Formula, Space group, Case, Method, Compression modulus [GPa]
ordered Rb0.5K0.5F, "P4/mmm, #123", -, DFT-PBE, 27
CuWAl6, "P4/mmm, #123", -, EAM (force field), 85
ordered Hf0.25Zr0.75N, "Pm-3m, #221", -, DFT-PBEsol, 275
Ni2TlS2, "I4/mmm, #139", -, DFT-PBEsol, 57
TiOs, "Pm-3m, #221", in the HfOs lattice, rev-vdW-DF2, 122
antiperovskite Ni3InN, -, -, DFT-PBEsol, 210
TiSi3C4, "P3m1, #156", -, PET-OMAD-S (machine-learned potential), 195
Ti3AlGe, "Pm-3m, #221", -, DFT-PBE, 90